Calculated properties

When an Os-on-Nb substitution in NbC in Fm-3m, No. 225 is calculated with r²SCAN, the q_Bader(Os) is 0.78 e, the atomic magnetic moment of osmium is 0 Bohr magnetons, the relaxation volume is -2.3 Å³ and the shortest Os-C interatomic distance is 2.15 Å.